Formula, Case, Method, Remark, Result
amorphous Si3N4 surface with 4.3 NH2 nm⁻² and 4.3 NH nm⁻², "reaction N-H* + HfCp(NMe2)3 → N-Hf(C5H5)(NMe2)2* + HNMe2 (HfCp(NMe2)3 = (cyclopentadienyl)tris(dimethylamido)hafnium) at a full inhibitor layer of 1,2,4-triazole (bound by triazole + NH2* → C2H2N3* + NH3; 3.4 per nm²), in-plane cell area 1.16 nm², pressure of the gas 10 Pa", transition-state theory on optB88-vdW//r2SCAN+rVV10, not checked against measurements; an unconfirmed saddle; its edge-sharing tetrahedra may be unusually reactive; one patch of a glass that a learned potential made; the separated products may be too high; the slab has a lower form; with estimated vibrations, "log10 of the net turnover frequency in s⁻¹ at 150 °C, neglecting competing reactions 0.5; log10 of the net turnover frequency in s⁻¹ at 250 °C, neglecting competing reactions -0.3; log10 of the net turnover frequency in s⁻¹ at 350 °C, neglecting competing reactions -0.9"
amorphous SiO2 surface with an OH density of 4.1 nm⁻², "reaction O-H* + MoCl5 → O-MoCl4* + HCl at a full inhibitor layer of methanesulfonic acid (bound by MeSO3H + OH* → CH3SO3* + H2O; 3.4 per nm²), in-plane cell area 1.45 nm², pressure of the gas 10 Pa", transition-state theory on optB88-vdW//r2SCAN+rVV10, not checked against measurements; a higher saddle may lie on the way; one patch of a glass that a learned potential made; the slab has a lower form; with estimated vibrations, "log10 of the net turnover frequency in s⁻¹ at 250 °C, neglecting competing reactions -17.5; log10 of the net turnover frequency in s⁻¹ at 400 °C, neglecting competing reactions -13.7; log10 of the net turnover frequency in s⁻¹ at 550 °C, neglecting competing reactions -11.3"
clean (110) facet of W, "reaction MoCl5 → MoCl4* + Cl* at a full inhibitor layer of acetic acid (bound by AcOH → C2H3O2* + ½ H2; 7.4 per nm²), less one molecule per cell,, in-plane cell area 1.48 nm², pressure of the gas 10 Pa", transition-state theory on r2SCAN+rVV10, "not checked against measurements; a product has no bond to the surface, and might desorb; each molecule is taken to wait as the bound ion; the adsorbed precursor is ionized, so this holds only at about one per cell; the inhibitors move aside, over an unknown barrier; the product can fall back, so it assumes a further step that takes 1 s; with estimated vibrations", "log10 of the net turnover frequency in s⁻¹ at 250 °C, neglecting competing reactions -2.5; log10 of the net turnover frequency in s⁻¹ at 400 °C, neglecting competing reactions -2.1; log10 of the net turnover frequency in s⁻¹ at 550 °C, neglecting competing reactions -3.0"
clean (111) facet of Cu, "reaction HfI4 → HfI3* + I* at a full inhibitor layer of acetic acid (bound by AcOH → C2H3O2* + ½ H2; 6.7 per nm²), in-plane cell area 1.48 nm², pressure of the gas 10 Pa", transition-state theory on r2SCAN+rVV10, "not checked against measurements; a higher saddle may lie on the way; from a constrained structure, not a true saddle; the inhibitors move aside, over an unknown barrier; the top may be a constrained point on the way into the layer; with estimated vibrations", "log10 of the net turnover frequency in s⁻¹ at 150 °C, neglecting competing reactions -4.3; log10 of the net turnover frequency in s⁻¹ at 250 °C, neglecting competing reactions -3.9; log10 of the net turnover frequency in s⁻¹ at 350 °C, neglecting competing reactions -3.6"
amorphous Al2O3 surface with an OH density of 7.2 nm⁻², "reaction Mo(CO)6 → Mo(CO)5* + CO at a full inhibitor layer of bis(dimethylamino)dimethylsilane (bound by SiMe2(NMe2)2 + H* → SiC4H12N* + C2H7N; 1.8 per nm²), in-plane cell area 1.11 nm², pressure of the gas 10 Pa", transition-state theory on HSE06-D3(BJ)//r2SCAN+rVV10, not checked against measurements; one patch of a glass that a learned potential made; the slab has a lower form; with estimated vibrations, "log10 of the net turnover frequency in s⁻¹ at 150 °C, neglecting competing reactions -13.4; log10 of the net turnover frequency in s⁻¹ at 250 °C, neglecting competing reactions -11.0; log10 of the net turnover frequency in s⁻¹ at 350 °C, neglecting competing reactions -9.4"
bare Ru(0001), "reaction Hf(OtBu)4 → Hf(OtBu)3* + OtBu* (Hf(OtBu)4 = tetrakis(tert-butoxo)hafnium) at a full inhibitor layer of butanal (bound by butanal → C4H7O* + ½ H2; 3.8 per nm²), 1.57 nm² cell, gas at 10 Pa", transition-state theory on rev-vdW-DF2//r2SCAN+rVV10, "not checked against measurements; the inhibitors move aside, over an unknown barrier; the product can fall back, so it assumes a further step that takes 1 s; with estimated vibrations", "log10 of the net turnover frequency in s⁻¹ at 150 °C, neglecting competing reactions -35.2; log10 of the net turnover frequency in s⁻¹ at 250 °C, neglecting competing reactions -29.5; log10 of the net turnover frequency in s⁻¹ at 350 °C, neglecting competing reactions -26.2"
amorphous HfO2 surface with an OH density of 6.7 nm⁻², "reaction O-[C5H13O2Si]* + HfCp2Me2 → O-Hf(C5H5)2Me* + [C5H13O2Si]Me* (HfCp2Me2 = bis(cyclopentadienyl)dimethylhafnium) at a full inhibitor layer of trimethoxy(propyl)silane (bound by Si(nPr)(OMe)3 + H* → SiC5H13O2* + CH4O; 2.5 per nm²), less one molecule per cell,, in-plane cell area 1.19 nm², pressure of the gas 10 Pa", transition-state theory on HSE06-D3(BJ)//r2SCAN+rVV10, "not checked against measurements; an unconfirmed saddle; one patch of a glass that a learned potential made; the product can fall back, so it assumes a further step that takes 1 s; with estimated vibrations", "log10 of the net turnover frequency in s⁻¹ at 150 °C, neglecting competing reactions -17.6; log10 of the net turnover frequency in s⁻¹ at 250 °C, neglecting competing reactions -14.7; log10 of the net turnover frequency in s⁻¹ at 350 °C, neglecting competing reactions -13.3"
clean (110) facet of Mo, "reaction RuCpEt(CO)2 → Ru(C5H5)(CO)2* + Et* (RuCpEt(CO)2 = dicarbonyl(cyclopentadienyl)(ethyl)ruthenium), in-plane cell area 1.12 nm², pressure of the gas 10 Pa", transition-state theory on optB88-vdW//r2SCAN+rVV10, r2SCAN+rVV10 missed its lab check on sticking probabilities; with estimated vibrations, "log10 of the net turnover frequency in s⁻¹ at 150 °C, neglecting competing reactions 4.2; log10 of the net turnover frequency in s⁻¹ at 250 °C, neglecting competing reactions 4.2; log10 of the net turnover frequency in s⁻¹ at 350 °C, neglecting competing reactions 4.1; log10 of the net turnover frequency in s⁻¹ at 450 °C, neglecting competing reactions 4.1"
"amorphous Si2N2O with 1.7 NH2, 3.4 OH and 3.4 NH per nm²", "reaction N-H* + MoCl5 → N-MoCl4* + HCl at a full inhibitor layer of (dimethylamino)trimethylsilane (bound by SiMe3(NMe2) + H* → SiC3H9* + C2H7N; 2.5 per nm²), less one molecule per cell,, 1.18 nm² cell, gas at 10 Pa", transition-state theory on r2SCAN+rVV10, not checked against measurements; its edge-sharing tetrahedra may be unusually reactive; one patch of a glass that a learned potential made; the slab has a lower form; with estimated vibrations, "log10 of the net turnover frequency in s⁻¹ at 250 °C, neglecting competing reactions -4.3; log10 of the net turnover frequency in s⁻¹ at 400 °C, neglecting competing reactions -3.7; log10 of the net turnover frequency in s⁻¹ at 550 °C, neglecting competing reactions -3.3"
clean (100)-oriented TiN surface, "reaction Ru(PhEt)(Et-chd) → Ru(PhEt)* + Et-chd* (Ru(PhEt)(Et-chd) = (1-ethyl-1,4-cyclohexadiene)(ethylbenzene)ruthenium) at a full inhibitor layer of trimethoxy(propyl)silane (bound by Si(nPr)(OMe)3 → SiC5H13O2* + CH3O*; 1.7 per nm²), in-plane cell area 1.78 nm², pressure of the gas 10 Pa", transition-state theory on r2SCAN+rVV10, "not checked against measurements; from a constrained structure, not a true saddle; its electronic state is in doubt; the final products' energy is unknown; with estimated vibrations", "log10 of the net turnover frequency in s⁻¹ at 150 °C, neglecting competing reactions -44.5; log10 of the net turnover frequency in s⁻¹ at 250 °C, neglecting competing reactions -36.3; log10 of the net turnover frequency in s⁻¹ at 350 °C, neglecting competing reactions -30.6"